Calculated properties

Task: estimate the DFT-r2SCAN result for NeV54 (P4/mmm) (treated as non-magnetic).
Answer: enthalpy of formation 0.1 eV atom⁻¹

Q: What does r²SCAN+rVV10 give for Sc2Co3Si (P63/mmc) (treated as non-magnetic)?
A: The enthalpy of formation is -0.5 eV atom⁻¹.

Task: estimate the DFT-r2SCAN result for L12 TaRh3 (Pm-3m).
Answer: enthalpy of formation -0.6 eV atom⁻¹

Task: estimate the HSEsol result for Ag8Mg16Ga7AlTe32 (I-42m).
Answer: enthalpy of formation -0.7 eV atom⁻¹

Q: What does r²SCAN+U give for Y7Cu16CoO32 (P1)?
A: The enthalpy of formation is -1.8 eV atom⁻¹.

Q: What does DFT-HSE06 give for CaZrP2 (R-3m)?
A: The enthalpy of formation is -1.4 eV atom⁻¹.

Task: estimate the DFT-r2SCAN result for Ti5Co3 (P4/mmm).
Answer: enthalpy of formation -0.3 eV atom⁻¹

Task: estimate the DFT-r2SCAN result for Gd12Ta3PO28 (C2/m).
Answer: enthalpy of formation -3.5 eV atom⁻¹

Task: estimate the DFT-HSE06 result for NiSnF4 (P-1).
Answer: enthalpy of formation -2.4 eV atom⁻¹

Q: What does r²SCAN+rVV10 give for PdHfTe2 (Pmna)?
A: The enthalpy of formation is -0.8 eV atom⁻¹.

Task: estimate the DFT-r2SCAN result for zeta-MnZn13.
Answer: enthalpy of formation 0.0 eV atom⁻¹

Task: estimate the DFT-r2SCAN result for Y6ZnBi2 (P-62m).
Answer: enthalpy of formation -0.6 eV atom⁻¹

Task: estimate the DFT-r2SCAN result for LaAg4Zn2 (I4/mmm).
Answer: enthalpy of formation -0.2 eV atom⁻¹

Task: estimate the DFT-r2SCAN result for K3Pt6AuB2 (R-3m).
Answer: enthalpy of formation -0.4 eV atom⁻¹

Task: estimate the r²SCAN+U result for Cu16Cd7PdO32 (I-4).
Answer: enthalpy of formation -0.8 eV atom⁻¹

Q: What does DFT-HSE06 give for Lu3AlO6 (R-3)?
A: The enthalpy of formation is -3.5 eV atom⁻¹.

Q: What does B3LYP give for CaZn3O4 (Cm)?
A: The enthalpy of formation is -2.0 eV atom⁻¹.

Task: estimate the r²SCAN+rVV10 result for CdAsP (C2).
Answer: enthalpy of formation -0.1 eV atom⁻¹

Q: What does DFT-r2SCAN give for MnFe3In2 (Cmmm)?
A: The enthalpy of formation is 0.2 eV atom⁻¹.

Q: What does r²SCAN+rVV10 give for Lu6Al2C (Fm-3m)?
A: The enthalpy of formation is -0.4 eV atom⁻¹.

Task: estimate the DFT-r2SCAN result for Lu4Pb2C (I4/mmm).
Answer: enthalpy of formation -0.7 eV atom⁻¹

Task: estimate the DFT-r2SCAN result for FeCo4Ga (P3m1).
Answer: enthalpy of formation -0.1 eV atom⁻¹

Task: estimate the r²SCAN+rVV10 result for Ca3Ga2P4 (C2/c).
Answer: enthalpy of formation -1.1 eV atom⁻¹

Task: estimate the DFT-r2SCAN result for CoAl31O48 (R3).
Answer: enthalpy of formation -3.2 eV atom⁻¹

Task: estimate the r²SCAN+rVV10 result for Cu2CdGeTe2Se2 (Fmm2).
Answer: enthalpy of formation -0.3 eV atom⁻¹

Q: What does DFT-r2SCAN give for Mn3Ni12As (Im-3m)?
A: The enthalpy of formation is -0.2 eV atom⁻¹.

Q: What does r²SCAN+rVV10 give for 1T-hafnium diselenide?
A: The enthalpy of formation is -1.5 eV atom⁻¹.

Q: What does DFT-r2SCAN give for NaIrB (Fmmm)?
A: The enthalpy of formation is -0.3 eV atom⁻¹.

Task: estimate the r²SCAN+rVV10 result for Ce2ZnSb4 (P-4m2).
Answer: enthalpy of formation -0.9 eV atom⁻¹

Q: What does DFT-r2SCAN give for copper disulfide (Pa-3)?
A: The enthalpy of formation is -0.2 eV atom⁻¹.

Q: What does r²SCAN+rVV10 give for In6S7 (P21/m)?
A: The enthalpy of formation is -0.7 eV atom⁻¹.

Task: estimate the DFT-r2SCAN result for YZrGa (I4/mmm).
Answer: enthalpy of formation -0.5 eV atom⁻¹